Simulation summary

According to HSE06, interstitial H in amorphous In-Ga oxide (In:Ga = 2:1) (Fermi level at the conduction band minimum, against ½H2) (remark: a learned potential made the glass; the activation energy is too high, to judge by measurements) has a standard deviation over samples of the lowest formation energy plus long-range migration barrier (charge +1) of 0.10 eV.

At the HSE06 (relaxed in HSE06) level, H_i in amorphous InGaZnO₄ with a low mass density of 5.24 g/cm³ (EF = E_CBM, μ = ½E(H₂)) (remark: a learned potential made the glass; the activation energy is too high, to judge by measurements) shows a standard deviation over samples of the lowest formation energy plus long-range migration barrier (charge +1) of 0.16 eV.

At the r2SCAN level, H interstitial in amorphous Ga-Zn-O (Ga:Zn = 2:1) (EF = E_CBM, μ = ½E(H₂)) (remark: a learned potential made the glass; the activation energy is too high, to judge by measurements) shows a standard deviation over samples of the lowest formation energy plus long-range migration barrier (charge +1) of 0.17 eV.